| Compound | Symmetry | Theory | Remark | Energy of formation [eV/atom] | measured |
|---|---|---|---|---|---|
| GeSi3O8 | C2 | PBE | doubtful: it includes the strain energy of another functional's geometry | -2.47 | - |
| Pb3HfTi2O9 | Cmmm | PBEsol | - | -2.42 | - |
| NiPS3 | C2/m | PBE | doubtful: it includes the strain energy of another functional's geometry | -0.24 | - |
| Ni2In-type Mg2Sn | P63/mmc | PBEsol | - | -0.16 | Mg2Sn (Fm-3m): formation enthalpy -80.6 kJ/mol, or -0.278 eV/atom |